DFT results

When a random distribution of Ar on the Cu sublattice of copper (Cu) (Fm-3m, No. 225) (N_defects/N_sites = 5.8/100) is calculated with DFT (PBEsol) (remark: the lattice partly rebuilt itself on relaxing; a cell changed shape, which a film might not allow), the density is 8.23 g/cm3 and the volumetric strain with respect to the ideal crystal with an equal number of sites (error bar of at least 0.5 percentage points) is 11.4 %. When an O atom (bonded to 3 In and 1 Zn; 3.80 Å from the defect) at interstitial H (charge -1; as a hydroxyl; nearest metals In at 2.7 Å, In at 2.8 Å, Zn at 2.9 Å, In at 3.2 Å and In at 3.3 Å) in amorphous indium gallium zinc oxide with an atomic ratio of In:Ga:Zn = 10:1:1 is calculated with HSE06 on r²SCAN geometries (remark: such values missed their lab check; a learned potential made the glass; it may ionize in a larger cell; metals trap two of the electrons, and in HSE06 such forms are almost never as stable as charge +1; the sign means little, as η is near 1), the ¹⁷O quadrupole coupling constant (C_Q) is -1.79 MHz. When Ti-site vanadium in rhombohedral BTO (chemical potentials referenced to the elemental phases) is calculated with rev-vdW-DF2 with HSE06 band edges (remark: not checked against measurements), the formation energy for EF in the middle of the band gap is 1.65 eV and the lowest-formation-energy charge state at midgap is 1 e. When one Au atom dissolved in the fluorosilicate dielectric (SiOF) with 7% F (q = -1, midgap Fermi level, mean over the most stable site in each supercell) is calculated with DD-PBE0 on r²SCAN geometries (remark: not checked against measurements; the glass is a bond-switching model), the incorporation energy relative to an isolated Au atom is 2.21 eV. When oxygen vacancy (V_O) close to the interface between amorphous Al2O3 and amorphous SiO2 (5.2 Å into the a-Al2O3 from interface 1) is calculated with TASK (remark: one site in one model; a metastable level in HSE06; includes a wider rearrangement of the stack; the carrier is trapped on other atoms nearby; a lower structure may be missing; the same calculation in HSE06 missed its lab check), the thermodynamic charge-state transition energy (+2/+1) measured from the valence band top of amorphous Al2O3 is 4.44 eV. We ran r²SCAN ΔSCF on Hf-site Ba adjacent to an O vacancy in monoclinic hafnia (P2_1/c, No. 14) (charge 0, on the O site with 3 Hf at 2.04 to 2.14 Å, atom: Hf with 6 O at 2.01 to 2.15 Å, 2.3 Å from the defect) (remark: such values missed their lab check, which had only other elements; the frozen core may make Hf's shifts 10 to 20% too large) and found that its ΔEB(Hf 4f) relative to the perfect crystal is 0.31 eV, its initial-state component of the hafnium 4f XPS chemical shift, referenced to the defect-free host is 0.31 eV and its screening contribution to the Hf 4f binding-energy shift with respect to the pristine crystal is 0.00 eV. When N on O's site next to Si on La's site in hexagonal La2O3 (P-3m1) (charge +2, at a 4-fold site of O, C1 symmetry, atom: the defect's Si, with 3 O and 1 N as neighbours) is calculated with DFT (r2SCAN), the largest wavenumber from the one-atom partial Hessian (rest of the lattice frozen) is 644 cm-1, the single-atom vibrational frequency along the axis of intermediate stiffness with all other atoms frozen is 591 cm-1 and the lowest principal Einstein frequency of the atom with the rest of the lattice held fixed is 556 cm-1. We ran PBEsol ΔSCF on r²SCAN+rVV10 geometries on a C atom (bonded to 3 H and C; one of 2 alike) of intact adsorbed acetylacetone (enol) on bare, unpassivated (-111) surface of the monoclinic polymorph of ZrO2 (adsorbed at an areal density of 0.75/nm²) (remark: not checked against measurements; at best metastable, as a reacted form is lower) and found that its C 1s binding energy shift referenced to gas-phase 2,4-pentanedione (C bonded to 3 H and C), mean over 2 such atoms is -1.21 eV. We ran DFT (r2SCAN) on Zr substituted at the W position in non-crystalline W2C (mean of the per-site values) (remark: not checked against measurements; a learned potential made the glass) and found that its E_f of the substitutional defect relative to bulk Zr and bulk W is -1.25 eV. We ran DFT (r2SCAN) on an ordered alloy with B on 1 of 8 N sites in TiN (Fm-3m) (neutral Ti8N7B cell of symmetry Fm-3m, in tension along [100], other stresses relaxed) and found that its true tensile stress at 15% strain is 30.9 GPa, its true tensile stress at 17.5% strain is 30.5 GPa and its true tensile stress at 20% strain is 29.6 GPa. We ran r²SCAN on r²SCAN+rVV10 geometries on an N atom (bonded to N and O) of intact adsorbed N2O on clean AlN(10-10) surface (adsorbed at an areal density of 1.08/nm²) and found that its Bader effective charge of nitrogen in the ground state is 0.17 e. When α-Ga2O3 (R-3c) with Ti on 3.12% of the Ga sites (1.3×10²¹ cm⁻³) (periodic array of neutral dopants, at the undoped r2SCAN lattice, site symmetry 1, no spin-orbit coupling) is calculated with HSE06 on r²SCAN geometries (remark: not checked against measurements; another form is close in energy, and other methods may prefer it), the M_rms·V_cell for dopant scattering of electrons (q = 0.70 Å⁻¹, states 1.31 eV from Ec) is 50 eV Å³.